First-principles data

- Ta2Nb4C3 (Cm), neutral Nb vacancy (site 4 of 4), 27-atom cell: DFT-LDA average outward movement of the atoms coordinating the defect site 0.086 Å, greatest distance moved by any host atom 0.087 Å
- CdScInO4 (R3m), neutral In vacancy, 28-atom cell: GGA-PBE average outward movement of the atoms coordinating the defect site 0.284 Å, greatest distance moved by any host atom 0.354 Å
- bismuth tellurium chloride (BiTeCl) (P6$_3$mc, No. 186), $\mathrm{Bi_{Te}}$ (q = 0) defect, biaxially strained by -1% in the (0001) plane (ordered-cell indices), supercell of 24 atoms: PBE+D3(BJ) average outward movement of the atoms coordinating the defect site -0.028 Å, greatest distance moved by any host atom 0.068 Å
- MgCd$_3$S$_3$Se (R3m, No. 160), $\mathrm{V_{Cd}}$ (q = 0) defect (next to 1 S and 3 Se), 32 atoms per supercell: GGA-PBE average outward movement of the atoms coordinating the defect site -0.147 Å, greatest distance moved by any host atom 0.209 Å
- defect chalcopyrite CdAl2Te4 (I-4), neutral Al vacancy (site 2 of 2), 35-atom cell: GGA-PBE average outward movement of the atoms coordinating the defect site -0.278 Å, greatest distance moved by any host atom 0.760 Å
- RuCoAl$_2$ (P4/mmm, No. 123), $\mathrm{Ru_{Co}}$ (q = 0) defect, 32 atoms per supercell: GGA-PBEsol average outward movement of the atoms coordinating the defect site 0.026 Å, greatest distance moved by any host atom 0.028 Å
- HfSSe (P3m1, No. 156), $\mathrm{V_{S}}$ (q = 0) defect, (0001)-oriented, in-plane biaxial strain of +1.5%, supercell size 27 atoms: PBE+D3(BJ) average outward movement of the atoms coordinating the defect site 0.343 Å, greatest distance moved by any host atom 0.343 Å
- Hf$_2$ZrSe$_3$Te$_3$ (P3m1, No. 156), $\mathrm{V_{Zr}}$ (q = 0) defect, 36 atoms per supercell: PBE+D3(BJ) average outward movement of the atoms coordinating the defect site 0.061 Å, greatest distance moved by any host atom 0.377 Å